| Formula | Space group | Functional | Result |
|---|---|---|---|
| cubic Sr2Ca6Ir | Fm-3m, no. 225 | r²SCAN | mean Bader basin volume (Sr) 37.0 Å³; mean Bader basin volume (Ca) 38.1 Å³; mean Bader basin volume (Ir) 71.7 Å³ |
| triclinic BaCu2SnSeS3 | P1, no. 1 | r2SCAN+rVV10 | mean Bader basin volume (Ba) 26.7 Å³; mean Bader basin volume (Cu) 16.9 Å³; mean Bader basin volume (Sn) 18.2 Å³; mean Bader basin volume (Se) 32.4 Å³; mean Bader basin volume (S) 27.6 Å³ |
| TlAuS2 | P4/mbm | r2SCAN+rVV10 | mean Bader basin volume (Tl) 27.0 Å³; mean Bader basin volume (Au) 21.5 Å³; mean Bader basin volume (S) 24.2 Å³ |
| rhombohedral YAgTeS | R-3m, no. 166 | r2SCAN+rVV10 | mean Bader basin volume (Ag) 21.6 Å³; mean Bader basin volume (Y) 15.4 Å³; mean Bader basin volume (Te) 35.8 Å³; mean Bader basin volume (S) 28.8 Å³ |
| orthorhombic NpTe3 | Cmcm, no. 63 | r2SCAN+rVV10 | mean Bader basin volume (Np) 22.2 Å³; mean Bader basin volume (Te) 33.7 Å³ |
| tetragonal VRhAl2 | P4/mmm, no. 123 | r²SCAN | mean Bader basin volume (V) 14.6 Å³; mean Bader basin volume (Rh) 23.1 Å³; mean Bader basin volume (Al) 9.2 Å³ |
| NiTi3S6 | R-3 | r²SCAN | mean Bader basin volume (Ni) 10.3 Å³; mean Bader basin volume (Ti) 8.9 Å³; mean Bader basin volume (S) 22.5 Å³ |
| hexagonal LaCo3Zn2 | P6/mmm, no. 191 | r²SCAN | mean Bader basin volume (La) 20.4 Å³; mean Bader basin volume (Co) 15.3 Å³; mean Bader basin volume (Zn) 14.0 Å³ |